HSEsol gives h-BN (P63/mmc) (-0.8% uniaxial strain along [1-100]) (remark: doubtful: the cell may not be fully relaxed) a computed band gap of 4.80 eV. Measurements on unstrained BN (hexagonal, P63/mmc) find a band gap of 6.4 eV (approximate).